Calculated properties

Q: What does DFT (PBE) give for PtMn2 [#71] (fixed PtNi2 cell)?
A: The mean nearest-neighbour distance is 2.531 angstrom and the average Mn-site bond length (12 nearest neighbors) is 2.608 angstrom.